Calculated properties

[r2SCAN molecular dynamics] clean Pt(111) surface, one impact of a neutral 6.8 eV Xe atom, incident at 45° from the normal, on a line that passes 1.40 Å from Pt at the top and 1.12 Å from Pt at the top, slab at 0 K (remark: one trajectory, not a mean): greatest depth of the Xe (below the host's highest atom, negative above it) = -1.76 Å, closest approach of the projectile to any Pt atom = 2.28 Å, greatest recoil energy of any of the slab's Pt atoms = 0.90 eV